| crystal | system | theory | remark | result |
|---|---|---|---|---|
| the reaction SiCl2* → SiCl* + Cl* on Rh(100) | - | optB88-vdW//rev-vdW-DF2 | not checked against measurements | reaction energy with each species adsorbed separately -1.25 eV |
| α-cristobalite SiO<sub>2</sub>(101) surface with 4.9 single silanol groups/nm² | reaction O-W(NtBu)2(NMe2)* + H → O-W(NtBu)2* + HNMe2 (ligand's removal by a hydrogen atom; following O-H* + W(NtBu)2(NMe2)2 → O-W(NtBu)2(NMe2)* + HNMe2; the grafted W is bonded to one O of the surface), periodic cell with a 1.63 nm² cross section | HSE06-D3(BJ)//r2SCAN+rVV10 | not checked against measurements | overall reaction energy ΔE (isolated reactants → isolated products) -0.28 eV; reaction energy from isolated reactants to adsorbed products (before desorption) -1.75 eV; desorption energy of the gas-phase product 1.47 eV |
| adsorbate reaction SiCH3* + H* ⟶ CH4* + Si* on the (111) surface of platinum | - | r2SCAN+rVV10//rev-vdW-DF2 | not checked against measurements | reaction energy with each species adsorbed separately 1.05 eV |
| CH<sub>3</sub>CCH_ads → CH<sub>3</sub>CC_ads + H_ads on aluminum-terminated NiAl(100) | - | optB88-vdW//rev-vdW-DF2 | not checked against measurements | reaction energy with each species adsorbed separately 0.41 eV |
| amorphous SiOCN with 11% H (modelled as Si40O40N18C10H14) | reaction Si-O + HBr → Si-Br + H-O of one molecule with one Si-O bond, at one 1.62 Å bond picked as typical, with the attacked Si bonded to 3 O and 1 N, and the leaving O to 2 Si at an angle of 120° to the bond | rev-vdW-DF2 on r2SCAN+rVV10 geometries | the same calculation in r2SCAN+rVV10 missed its lab check on reaction energies; the glass is a bond-switching model; the attacked bond doesn't fully break | reaction energy relative to the gas-phase molecule and the pristine glass (negative = exothermic) 1.55 eV |
| elementary step CH<sub>3</sub>CCH* → CH<sub>3</sub>CC* + H* on the Al/Cu-terminated η2-CuAl(001) surface, with cell axes ordered b < c < a | - | r2SCAN+rVV10//rev-vdW-DF2 | not checked against measurements | reaction energy with each species adsorbed separately 0.76 eV |
| elementary step HCl* → Cl* + H* on the Si-terminated NbSi<sub>2</sub>(10-12) surface bearing 9.1 pre-adsorbed Cl per nm² | simulation cell of 1.53 nm² in the surface plane | optB88-vdW//rev-vdW-DF2 | not checked against measurements; the surface itself rearranges; the layer rearranges into a lower form than its reference; the layer rearranges into a higher form than its reference, and a lower one may exist; the layer has a lower arrangement that the search missed; the search may have missed a lower arrangement of the layer; may include a further rebuilding of the surface | reaction energy with each species adsorbed separately -1.24 eV |
| CH<sub>3</sub>OH* → CH<sub>2</sub>OH* + H* on Mo(321) already carrying 3.0 × 10¹⁴ (CH<sub>3</sub>)<sub>3</sub>CN/cm² | simulation cell of 1.67 nm² in the surface plane | rev-vdW-DF2 | not checked against measurements; the layer has a lower arrangement that the search missed; the search may have missed a lower arrangement of the layer | reaction energy with each species adsorbed separately -0.79 eV |
| reaction Zr(CH3)* → Zr* + CH3* on Al-terminated D023-ZrAl3(110) | - | rev-vdW-DF2 | this method puts whole depositions too far uphill | reaction energy with each species adsorbed separately 0.36 eV |
| conversion of adsorbed C<sub>2</sub>H<sub>5</sub> and adsorbed oxygen into adsorbed C<sub>2</sub>H<sub>4</sub> and adsorbed OH on Ir(100) | - | rev-vdW-DF2 | not checked against measurements | reaction energy with each species adsorbed separately -0.62 eV |
| reaction Cu(hfac)2* → Cu(CF3C(O)CC(CF3)O)(hfac)* + H* on Al/Cu-terminated θ-CuAl2(101) | hfac: hexafluoroacetylacetonate | r2SCAN+rVV10//rev-vdW-DF2 | this method puts whole depositions too far uphill; a bond is so stretched that an adsorbate may be little more than its pieces; the surface itself rearranges | reaction energy with each species adsorbed separately 0.65 eV |
| breakdown of the acetylacetonate complex Al(N(CH<sub>3</sub>)<sub>2</sub>)2(acac) into Al(N(CH<sub>3</sub>)<sub>2</sub>)(acac) and N(CH<sub>3</sub>)<sub>2</sub> (all adsorbed) on the aluminum/ruthenium-terminated (110) face of RuAl | acac: acetylacetonate | RPBE//rev-vdW-DF2 | this method puts whole depositions too far uphill | reaction energy with each species adsorbed separately -0.65 eV |
| the reaction SiFCH3* → SiCH3* + F* on Co/Si-terminated CoSi2(110) | - | optB88-vdW//rev-vdW-DF2 | not checked against measurements | reaction energy with each species adsorbed separately -0.07 eV |
| Zn<sub>2</sub>SiO<sub>4</sub> (amorphous) | reaction Zn-O + H2 → Zn-H + H-O of one molecule with one Zn-O bond, single representative site, r(Zn–O) = 1.94 Å, 4 O on the attacked Zn, 1 Si + 2 Zn on the leaving O, angles to the bond 101°/134° | PBE0-D3(BJ) on r2SCAN+rVV10 geometries | the same calculation in r2SCAN+rVV10 missed its lab check on reaction energies; a learned potential made the glass; other bonds change too; the search is unsure in glasses with a metal; reducing the cations instead may be far more favourable | reaction energy relative to the gas-phase molecule and the pristine glass (negative = exothermic) 1.32 eV |
| reaction Ti(CH3)2Cp2* → Ti(CH3)Cp2* + CH3* on Si/Ti-terminated C54-TiSi2(131) (axes a < b < c) | - | r2SCAN+rVV10//rev-vdW-DF2 | this method puts whole depositions too far uphill; an adsorbate's ring lies on the surface, and has nearly left its metal | reaction energy with each species adsorbed separately -1.17 eV |
| CH<sub>3</sub>CH_ads → CH<sub>3</sub>C_ads + H_ads on aluminum-terminated Ni<sub>2</sub>Al<sub>3</sub>(10-11) | - | optB88-vdW//rev-vdW-DF2 | not checked against measurements | reaction energy with each species adsorbed separately -0.42 eV |
| SiH<sub>4</sub>* dissociation to SiH<sub>3</sub>* + H* over Si-precovered, Si-terminated Mo<sub>3</sub>Si(110) (17.7 adatoms/nm²) | simulation cell of 1.35 nm² in the surface plane | r2SCAN+rVV10//rev-vdW-DF2 | not checked against measurements; the surface itself rearranges; the layer rearranges into a lower form than its reference; the search may have missed a lower arrangement of the layer | reaction energy with each species adsorbed separately -0.82 eV |
| otherwise H-covered Si(001)-2×1, with its top layer of Ge | reaction GeH2C4H9* → GeH3* + CH2C(CH3)2(g) (β-hydride elimination; the group's β H atom goes to the Ge atom that bore the alkyl) at the two atoms of one dimer (Ge-GeH2C4H9 and Ge-H), periodic cell with a 2.36 nm² cross section | HSE06-D3(BJ)//r2SCAN+rVV10 with a CCSD(T) cluster correction | not checked against measurements | reaction energy ΔE with the products at infinite separation 1.22 eV; ΔE<sub>rxn</sub> to the adsorbed products, prior to product desorption 1.00 eV; desorption energy of the gas-phase product 0.22 eV |
| reaction Hf(NH3)CpCl2* → Hf(HCl)(NH2)CpCl* on Hf/N-terminated HfN(100) | - | optB88-vdW//rev-vdW-DF2 | this method puts whole depositions too far uphill | reaction energy with each species adsorbed separately 1.34 eV |
| SiH<sub>2</sub>I<sub>2</sub>* → SiH<sub>2</sub>I* + I* on Co/Si-terminated CoSi(100) with 3.4 preadsorbed CH<sub>2</sub>CHCH<sub>2</sub> per nm² | simulation cell of 1.17 nm² in the surface plane | rev-vdW-DF2 | not checked against measurements; the layer rearranges into a higher form than its reference, and a lower one may exist; it may split as it lands | reaction energy with each species adsorbed separately -0.92 eV |
| otherwise clean Si(001)-2×1 | reaction I* + H* → HI(g) (recombinative desorption) at facing atoms of two dimer rows (Si-I and Si-H), 2.36 nm² cell | HSE06-D3(BJ)//r2SCAN+rVV10 | not checked against measurements; a state with two lone dangling bonds may have a lower, spin-polarized form | reaction energy with products at infinite separation 2.84 eV |
| Ge(100)-2×1 with the dangling bond of every dimer atom saturated by one H | etch step (*Ge)2(*GeH)Ge• + PF5(g) → (*Ge)2(*GeH)GeF + PF4(g) (the dangling bond taking F from PF5), periodic slab with a lateral area of 1.28 nm² | HSE06-D3(BJ)//r2SCAN+rVV10 with a ωB97M-V cluster correction | not checked against measurements; other bonds change too | overall reaction energy (isolated reactants to isolated products) 0.80 eV; reaction energy from separated reactants to adsorbed products -0.03 eV; desorption energy of the gas-phase product 0.83 eV |
| reaction Mo((CH3)3CN)(N(CH3)2)2* → Mo(N(CH3)2)2* + (CH3)3CN* on Mo/Si-terminated tetragonal MoSi2(110) | - | rev-vdW-DF2 | this method puts whole depositions too far uphill | reaction energy with each species adsorbed separately -0.57 eV |
| Ru(10-10) with 1.1 F per nm² on its terrace | etch step *RuF4 + *F → RuF5(g) (the Ru is an adatom, and takes F from the terrace), 0.92 nm² cell | r2SCAN+rVV10 | not checked against measurements; its electronic state is in doubt; other bonds change too; r2SCAN+rVV10's magnetism here may be an artefact; the open-shell product is less sure | ΔE<sub>rxn</sub> (to separated products) 6.43 eV; product desorption energy 6.40 eV |
| reaction TiCp(NH)Cl3* → Ti(HCl)CpNCl2* on N/Ti-terminated TiN(100) | - | r2SCAN+rVV10//rev-vdW-DF2 | this method puts whole depositions too far uphill | reaction energy with each species adsorbed separately 2.00 eV |
| Si<sub>3</sub>H<sub>8</sub>* → SiH<sub>3</sub>SiH<sub>2</sub>SiH<sub>2</sub>* + H* reaction on CO-precovered (6.2 CO/nm²) RuSi(110) of CsCl type with Ru/Si termination | simulation cell of 0.97 nm² in the surface plane | rev-vdW-DF2 | not checked against measurements; it may split as it lands | reaction energy with each species adsorbed separately -0.37 eV |
| bare (110) facet of GaSb | etch step *Ga + *SbH2 + HF(g) → *Ga-F + SbH3(g) (HF turning SbH2 into SbH3; once the site has reacted with 2 HF), lateral cell area of 1.58 nm² | r2SCAN+rVV10 | not checked against measurements; other bonds change too; the reference surface relaxed to a lower form | reaction energy ΔE = E(separated products) − E(separated reactants), best site found -0.03 eV |
| β-Si<sub>3</sub>N<sub>4</sub>(0001) surface with 6.0 NH<sub>2</sub>/nm² and 6.0 NH/nm² | reaction N-H* + N-Ta(NH2)4* → (N)2Ta(NH2)3* + NH3 (condensation; following N-H* + TaCl5 → N-TaCl4* + HCl and then N-TaCl4* + NH3 → N-TaCl3(NH2)* + HCl and then N-TaCl3(NH2)* + NH3 → N-TaCl2(NH2)2* + HCl and then N-TaCl2(NH2)2* + NH3 → N-TaCl(NH2)3* + HCl and then N-TaCl(NH2)3* + NH3 → N-Ta(NH2)4* + HCl; the grafted Ta is bonded to one NH of the surface), periodic cell with a 1.50 nm² cross section | r2SCAN+rVV10 | not checked against measurements; may be largely strain | reaction energy ΔE with the products at infinite separation 0.77 eV; ΔE<sub>rxn</sub> to the adsorbed products, prior to product desorption 0.51 eV; desorption energy of the gas-phase product 0.26 eV |
| ring opening of adsorbed cyclo[C(CH<sub>3</sub>)(NCH<sub>3</sub>)N(CH<sub>3</sub>)Si] to SiC(CH<sub>3</sub>)(NCH<sub>3</sub>)<sub>2</sub>* on Co(0001) | - | optB88-vdW//rev-vdW-DF2 | not checked against measurements | reaction energy with each species adsorbed separately 0.47 eV |
| Mo(PF<sub>3</sub>)<sub>5</sub>* dissociation to Mo(PF<sub>3</sub>)<sub>4</sub>* + PF<sub>3</sub>* on β-Mo<sub>2</sub>N(001) (Mo/N termination) | - | r2SCAN+rVV10//rev-vdW-DF2 | this method puts whole depositions too far uphill | reaction energy with each species adsorbed separately -1.30 eV |
| the reaction Si3H8* → SiH3SiH2SiH2* + H* on Ni/Si-terminated NiSi(111) precovered with 1.9 dmap per nm² | 1.54 nm² cell, dmap: 1-dimethylamino-2-propoxide | RPBE//rev-vdW-DF2 | not checked against measurements; an adsorbed state may be short-lived; it may split as it lands; the layer rearranges into a lower form than its reference; the layer has a lower arrangement that the search missed | reaction energy with each species adsorbed separately -1.46 eV |
| bare amorphous Al2O3 | etch step *OH + *OH → *O + H2O(g) (H2O forming from OH and a neighbouring OH; once the site has reacted with 2 HCl), at a site with one O that starts bonded to H at 0.97, Al at 1.85, Al at 1.88 and Al at 2.40 Å, whose 0.97 Å bond breaks, 1.11 nm² cell | HSE06-D3(BJ)//r2SCAN+rVV10 | not checked against measurements; one patch of a glass that a learned potential made; the initial surface may have a lower form | reaction energy ΔE with the products at infinite separation 1.91 eV; ΔE<sub>rxn</sub> to the adsorbed (pre-desorption) products 1.22 eV |